The (100) surface plane of thallium gallium selenide TlGaSe₂ [I4/mcm] (8.0 Å thick film) was studied in DFT (r2SCAN), where its mean distance to the nearest neighbour equals 2.630 Å, its distance between the film's outermost nuclei equals 6.656 Å and its shortest distance between two atoms equals 2.406 Å.

Within DFT (r2SCAN), the (010) surface plane of palladium gallium germanide Pd₈Ga₂Ge [Immm] (10.5 Å thick film) is found to have a mean distance to the nearest neighbour of 2.518 Å, a distance between the film's outermost nuclei of 10.89 Å and a shortest distance between two atoms of 2.424 Å.

Within DFT (r2SCAN), the (112̄0) surface plane of intermetallic BaAuSn [P6₃/mmc] (4.7 Å thick film) is found to have a mean distance to the nearest neighbour of 2.911 Å, a distance between the film's outermost nuclei of 3.336 Å and a shortest distance between two atoms of 2.682 Å.

Within DFT (r2SCAN), the (110) surface plane of intermetallic Ti₂TaMo₃ [P4mm] (6.7 Å thick film) is found to have a mean distance to the nearest neighbour of 2.646 Å, a distance between the film's outermost nuclei of 4.495 Å and a shortest distance between two atoms of 2.576 Å.

The (110) surface of TiMoSn [I4/mmm] (4.4 Å film) was studied in DFT (r2SCAN), where its mean distance to the nearest neighbour equals 2.679 Å, its distance between the film's outermost nuclei equals 2.258 Å and its shortest distance between two atoms equals 2.503 Å.

The (100) surface plane of scandium manganese ruthenium silicide ScMnRuSi₂ [I4̄m2] (7.7 Å thick film) was studied in DFT (r2SCAN), where its mean distance to the nearest neighbour equals 2.464 Å, its distance between the film's outermost nuclei equals 6.091 Å and its shortest distance between two atoms equals 2.344 Å.

Within HSE06+D3, a 2D form of ordered Sn₀.₅Ge₀.₅SSe [Cm] (1-layer) is found to have a mean distance to the nearest neighbour of 2.495 Å, a height between the outermost atoms of 2.967 Å, a lattice constant a of 3.610 Å and a lattice constant b of 6.266 Å.

The (101̄0) surface plane of intermetallic CaCdPb [P6̄2m] (20.0 Å thick film) was studied in DFT (r2SCAN), where its mean distance to the nearest neighbour equals 3.088 Å, its distance between the film's outermost nuclei equals 18.91 Å and its shortest distance between two atoms equals 2.960 Å.

Within DFT (r2SCAN), the (101̄0) surface plane of magnesium platinum gallium germanide Mg₃PtGa₃Ge₂ [P6̄2m] (5.8 Å thick film) is found to have a mean distance to the nearest neighbour of 2.614 Å, a distance between the film's outermost nuclei of 4.467 Å and a shortest distance between two atoms of 2.533 Å.

Within DFT-PBEsol, a thin (100)-oriented layer of scandium titanium arsenide Sc₄TiAs₅ (~8 Å slab cut parallel to {310} of the cubic parent structure, with Mg occupying the outermost Sc sites) is found to have a mean distance to the nearest neighbour of 2.572 Å, a height between the outermost atoms of 7.987 Å and a distance from a replaced site to the nearest atom of the rest of the film of 2.646 Å.

The (110) surface plane of intermetallic Hf₂MoRu [P4/mmm] (9.1 Å thick film) was studied in DFT (r2SCAN), where its mean distance to the nearest neighbour equals 2.750 Å, its distance between the film's outermost nuclei equals 6.957 Å and its shortest distance between two atoms equals 2.706 Å.

Within DFT (r2SCAN), the (101̄0) surface plane of intermetallic LuAuIn [P6̄2m] (6.7 Å thick film) is found to have a mean distance to the nearest neighbour of 2.862 Å, a distance between the film's outermost nuclei of 5.051 Å and a shortest distance between two atoms of 2.794 Å.

The (110) surface plane of intermetallic HfNbMn₂ [P4/mmm] (4.3 Å thick film) was studied in DFT-PBEsol, where its mean distance to the nearest neighbour equals 2.462 Å, its distance between the film's outermost nuclei equals 2.408 Å and its shortest distance between two atoms equals 2.418 Å.

The (001) surface plane of K₂TiBr₄I₂ [C2/m] (12.5 Å thick film) was studied in hybrid DFT (HSE06), where its mean distance to the nearest neighbour equals 2.762 Å, its distance between the film's outermost nuclei equals 10.59 Å and its shortest distance between two atoms equals 2.497 Å.

A (110) film of Ti3WIr2 (about 9 Å thick ({110} on the underlying cubic axes), with Ni for the outermost Ir) was studied in DFT-PBEsol, where its mean distance to the nearest neighbour equals 2.532 Å, its height between the outermost atoms equals 6.488 Å and its distance from a replaced site to the nearest atom of the rest of the film equals 2.380 Å.

The (110) surface plane of intermetallic Ti₂Rh [I4/mmm] (10.7 Å thick film) was studied in DFT (r2SCAN), where its mean distance to the nearest neighbour equals 2.600 Å, its distance between the film's outermost nuclei equals 8.580 Å and its shortest distance between two atoms equals 2.571 Å.

A thin (110)-oriented layer of intermetallic Ir₂ZnAl (roughly 13 Å in thickness, outermost Ir sites occupied by Cu) was studied in DFT-PBEsol, where its mean distance to the nearest neighbour equals 2.538 Å, its height between the outermost atoms equals 10.76 Å and its distance from a replaced site to the nearest atom of the rest of the film equals 2.480 Å.

The (100) surface of TaVMo [P4/nmm] (7.8 Å film) was studied in DFT (r2SCAN), where its mean distance to the nearest neighbour equals 2.572 Å, its distance between the film's outermost nuclei equals 6.097 Å and its shortest distance between two atoms equals 2.412 Å.

The (11-20) surface of SrCuGe [P63/mmc] (6.2 Å film) was studied in DFT (r2SCAN), where its mean distance to the nearest neighbour equals 2.613 Å, its distance between the film's outermost nuclei equals 4.057 Å and its shortest distance between two atoms equals 2.303 Å.

The (010) surface of PtNiCu6 [C2/m] (5.5 Å film) was studied in DFT (r2SCAN), where its mean distance to the nearest neighbour equals 2.482 Å, its distance between the film's outermost nuclei equals 3.785 Å and its shortest distance between two atoms equals 2.432 Å.

Within hybrid DFT (HSE06), the (100) surface plane of zinc telluride ZnTe [P4₂/mnm] (14.8 Å thick film) is found to have a mean distance to the nearest neighbour of 2.615 Å, a distance between the film's outermost nuclei of 12.55 Å and a shortest distance between two atoms of 2.548 Å.

Within DFT (r2SCAN), the (110) surface plane of intermetallic MgNbPt₂ [P4/mmm] (4.0 Å thick film) is found to have a mean distance to the nearest neighbour of 2.705 Å, a distance between the film's outermost nuclei of 2.333 Å and a shortest distance between two atoms of 2.668 Å.

Within DFT-PBEsol, the (101̄0) surface plane of intermetallic ZrPd₄Al₃ [R3̄m] (3.8 Å thick film) is found to have a mean distance to the nearest neighbour of 2.508 Å, a distance between the film's outermost nuclei of 3.227 Å and a shortest distance between two atoms of 2.410 Å.

Within DFT (r2SCAN), the (110) surface plane of iridium silicide Ir₂Si [Fm3̄m] (11.9 Å thick film) is found to have a mean distance to the nearest neighbour of 2.404 Å, a distance between the film's outermost nuclei of 9.865 Å and a shortest distance between two atoms of 2.397 Å.